Calculated properties

crystal	symmetry	method	remark	formation enthalpy [eV/atom]	experiment
Hf4 S1 Se7	P3m1, No. 156	r2SCAN+D3(BJ)	-	-1.59	-
CdS (cadmium monosulfide)	P3221, No. 154	PET-OMAD-S (machine-learned potential)	doubtful: it includes the strain energy of another functional's geometry	-0.52	CdS (greenockite, P63mc): formation enthalpy -161.9 kJ/mol (298.15 K)
Al5 As2 P3	Imm2, No. 44	vdW-DF3-opt2	-	-0.59	-
Ga3 In1 S2 Se1 Te1	Cm, No. 8	SCAN	doubtful: it includes the strain energy of another functional's geometry	-0.56	-
Al7 P5 Sb2	R3m, No. 160	DFT-r2SCAN	-	-0.54	-
Al2 B1 Ga3 P6	Pmm2, No. 25	vdW-DF2	-	-0.44	-
Bi2 Eu1 K3 S6	C2/m, No. 12	MACE-MPA-0 (machine-learned potential)	-	-1.08	-
YPt2Al	P63/mmc	vdW-DF	doubtful: it includes the strain energy of another functional's geometry	-1.22	-
As2 Mg1 Sr2	Cmc21, No. 36	PET-MAD-S 1.6 (machine-learned potential)	-	-1.29	-
Au2 Ga2 Se3 Te1	C2, No. 5	DFT-HSE06	-	-0.39	-
In2 P2 S2 Se1 Te5	P1, No. 1	DFT-r2SCAN	-	-0.21	-
Cl8 Cu1 Pd1 Sr2	Fmmm, No. 69	revTPSS	not the ground state; doubtful: it includes the strain energy of another functional's geometry	-1.47	-
Ca5 S4 Se1	C2/m, No. 12	PET-OMat-S (machine-learned potential)	-	-2.13	-
Ag1 Ba1 Sb1	P63/mmc, No. 194	LAK	doubtful: it includes the strain energy of another functional's geometry	-0.84	-
HfZr2GeO8	P2/m	N12	-	-2.95	-
Ba1 Pd1 Sr3	Pm-3m, No. 221	DFT-HSE06	doubtful: it includes the strain energy of another functional's geometry	-0.32	-